- gaseous SiH3(Me-amd), name: (N,N'-dimethylacetamidinato)silane: ωB97X-D3(BJ) minimum center–ligand bond length r(Si–H) 1.481 Å, maximum centre-to-ligand Si–H distance 1.495 Å, minimum center–ligand bond length r(Si–N) 1.760 Å, maximum centre-to-ligand Si–N distance 2.598 Å, minimum bond angle θ(H–Si–H) 107 °, largest H–Si–H bond angle 111 °
- gaseous SiH2FCl⁺, doublet, cation of: chlorofluorosilane: ωB97X-D3(BJ) minimum center–ligand bond length r(Si–H) 1.463 Å, maximum centre-to-ligand Si–H distance 1.605 Å, d(Si–F) 1.549 Å, d(Si–Cl) 2.027 Å, Cl–Si–F angle 115 °, smallest angle between Si–Cl and Si–H bonds at the same Si atom 74 °
- gaseous SiH3(NEtMe): PBE0-D3(BJ) r_min(Si–H), centre to ligand 1.486 Å, longest Si-H bond length, centre to ligand 1.496 Å, Si-N bond distance, center to ligand 1.716 Å, intrinsic atomic orbital charge on the central Si 0.78 e, Bader partial charge on the Si centre 2.82 e
- gaseous SiH3(OEt), name: ethoxysilane: ωB97X-D3(BJ) minimum center–ligand bond length r(Si–H) 1.478 Å, maximum centre-to-ligand Si–H distance 1.488 Å, d(Si–O) 1.644 Å, minimum bond angle θ(H–Si–H) 108 °, largest H–Si–H bond angle 110 °, smallest angle between Si–H and Si–O bonds at the same Si atom 107 °